Calculated properties

formula  space group  theory  long-wavelength refractive index  high-frequency relative permittivity  n(589 nm)  double refraction at long wavelengths  refractive-index anisotropy at 589 nm  Abbe's number
FrIF6  R-3  r²SCAN shifted to the HSE06 gap+SOC  1.66  2.75  1.69  0.008  0.005  25